TiCuAs (P63/mmc) by DFT (PBEsol) → average volume per atom 15 A^3/atom
CoAl$_{3}$ (Pm$\bar{3}$m, no. 221) by DFT (PBEsol) → ΔE$_{f}$ -0.2 eV per atom [expt.: CoAl3 (phase not stated): formation enthalpy -36.4 kcal/mol (298 K)]
Rb4Pd3Ni3S8 (C2) by PW91+U → conduction-band effective mass 0.89 m₀
Ag$_{2}$GaAlS$_{4}$ (I$\bar{4}$, no. 82), biaxially strained by +1.6% in the (001) plane by DFT (PBEsol) → strain energy per atom 2.136 meV atom⁻¹, average in-plane stress (tensile positive) 1.018 GPa
Mn$_{2}$Ni$_{4}$ZnSi (R$\bar{3}$m, no. 166) by optB88-vdW → magnetic moment per atom 1.0 μB per atom
LaLuScAlO$_{6}$ (R3, no. 146) by MACE-MPA-0 (machine-learned potential) → ΔE$_{f}$ -3.4 eV per atom
ScGaAl$_{2}$O$_{6}$ (R32, no. 155), R32 ordering, 25% unlike pairs by SevenNet-l3i5 (machine-learned potential) → total energy with respect to the R3-ordered phase 8.282 meV atom⁻¹
Nb$_{2}$TiVSe$_{8}$ (C2/m, no. 12) by WC → electronic DOS in a window of about ±0.4 eV centered on the Fermi energy 0.600 states/eV per atom, electron spin polarization in an energy window around E$_{F}$ 26.02 %, maximum atom-resolved spin moment 1.289 Bohr magnetons
TaNbW$_{2}$ (P2/m, no. 10) by DFT (PBEsol) → lattice constant a 2.777 Å, b 4.528 Å, c 5.317 Å, ρ 16.17 g cm⁻³, ⟨d$_{NN}$⟩ 2.771 Å
BaPd$_{2}$PSb (P4mm, no. 99) by MACE-MPA-0 (machine-learned potential) → single-crystal elastic constant C44 27.13 GPa
copper (Cu) by GFN1-xTB (tight binding) → arithmetic mean of the Voigt and Reuss shear moduli 19.02 GPa, aggregate Young's modulus Y (VRH) 52.44 GPa, single-crystal elastic constant C11 87.63 GPa, single-crystal elastic constant C12 64.15 GPa, single-crystal elastic constant C44 26.28 GPa, VRH Poisson's ratio 0.379 [expt.: shear modulus 45.5 GPa (polycrystal, 291 K, worked, oscillation method), Young's modulus 120 GPa (hard drawn), C11 168 GPa (single crystal, 300 K), C12 123 GPa (fcc, single crystal, 298 K), C44 75 GPa (from elastic measurements), Poisson's ratio 0.35 (fcc)]
AlIn2N3 (P3m1) by DFT-LDA → calculated band gap 0.0 eV
WMoO$_{6}$ (P4/nmm, no. 129) by DFT-LDA (remark: doubtful: it includes the strain energy of another functional's geometry) → ΔE$_{f}$ -2.3 eV per atom
GaAl$_{4}$Sb$_{5}$ (R3m, no. 160), biaxially strained by -0.75% in the (0001) plane by DFT-LDA → calculated band gap 0.8 eV [expt.: Al0.8Ga0.2Sb (alloy, F-43m): band gap 1.49 eV (300 K, cast ingot, p-type 8.6e17 to 2.8e18 cm-3, optical)]
wurtzite lithium chloride by DFT (PBEsol) → static dielectric constant κ 5 [expt.: LiCl (Fm-3m): static permittivity 11.95]
Mo4Se4TeS3 (Cm) by PBE0 → calculated band gap 1.7 eV